DFT results

r2SCAN+rVV10//rev-vdW-DF2 predicts that CHCC on Si/Ti-terminated Ti5Si3(0001) (remark: the same calculation in rev-vdW-DF2 missed its lab check; run without spin, with rev-vdW-DF2's change with spin added; the program warned about an electronic state) has an energy of formation from CH4(g) and H2(g) of 3.07 eV.
rev-vdW-DF2 gives atomic H on Si-precovered Ir(111) (16.5 Si/nm²) (supercell area of 1.03 nm²) (remark: this method missed its lab check on clean surfaces; the layer has a lower arrangement that the search missed; the layer is metastable) a formation energy relative to H2(g) of -0.59 eV and a ΔΔE_ads vs. clean surface (positive = weaker binding) of -0.09 eV.
DD-PBE0 predicts that amorphous InGaZnO4 (quenching rate = 3 K/ps) containing one interstitial N2 molecule (next to a void, where at charge 0 it settles as molecular N2, both N atoms lacking metal bonds, Fermi level at the bottom of the conduction band, N2 gas as the reference state) (remark: a learned potential made the glass; not checked against measurements; without dispersion; one site in one model; includes a lasting rearrangement of the glass) has a ΔEf (charge 0) of 0.87 eV.
DFT (r2SCAN) predicts that interstitial F in amorphous In-Ga-Zn-O with an In:Ga:Zn atomic ratio of 10:1:1 (site of a threefold-coordinated fluoride anion at charge -1, F bound to Zn at 2.10 Å and In at 2.17 and 2.35 Å, EF at the bottom of the conduction band, with respect to ½F2) (remark: a learned potential made the glass; not checked against measurements; one site in one model) has a ΔEf (charge -1) of -2.93 eV.
HISS predicts that amorphous indium zinc oxide (2:1 In:Zn) with one O replaced by F (at an O site originally bonded to Zn at 1.87 Å, In at 2.04 Å, Zn at 2.05 Å, Fermi level at the conduction band minimum, against ½F2 and ½O2) (remark: a learned potential made the glass; not checked against measurements; one site in one model) has a ΔEf (charge +1) of -1.24 eV.
HSE06 (relaxed in HSE06) gives interstitial Cl in amorphous In-Ga-Zn-O with an In:Ga:Zn atomic ratio of 1:4:1 (at a site where it rests at charge -1 as a chloride ion, with Cl bonded to Ga at 2.29 Å, Fermi level at the conduction band minimum, against ½Cl2) (remark: a learned potential made the glass; not checked against measurements; one site in one model) a ΔEf (charge -1) of -0.71 eV.
rev-vdW-DF2 predicts that CH3NC(CH3)N on Al-terminated RuAl(100) (remark: this method missed its lab check; the program warned about an electronic state) has a formation energy taking CH4(g), NH3(g) and H2(g) as reference states of 1.82 eV.
r2SCAN+rVV10//rev-vdW-DF2 predicts that CH3CH adsorbed on Si-terminated tetragonal WSi2(112) (remark: the same calculation in rev-vdW-DF2 missed its lab check; the surface itself rearranges) has an energy of formation from CH4(g) and H2(g) of 1.19 eV.